Q: What does HSE06+D3(BJ) give for a neutral Pt-site vacancy (V(Pt)) in PtSTe [C2/m] (36-atom supercell, elemental reference states) (remark: doubtful: it includes the strain energy of another functional's geometry)?
A: The defect formation energy is 3.17 eV.

Task: estimate the DFT-PBEsol result for neutral antisite Bi on the Au sublattice (Bi(Au)) in palladium gold bismuth antimonide (Pd3AuBi2Sb6) [R-3] (48-atom supercell, elemental reference states).
Answer: defect formation energy 0.95 eV

Task: estimate the DFT-PBEsol result for a neutral N vacancy (site 3 of 4) in KCN4HO5 [Cc] (24-atom cell, from the pure elements).
Answer: defect formation energy 2.11 eV

Q: What does DFT-PBEsol give for neutral antisite Sn on the Si sublattice (Sn(Si)) (site 3 of 4) in ordered Sn0.0625Si0.4375Ge0.5 [Amm2] (48-atom supercell, elemental reference states) (remark: doubtful: it relaxed to a cell whose proportions differ from the given one's by over 8%)?
A: The defect formation energy is 0.10 eV.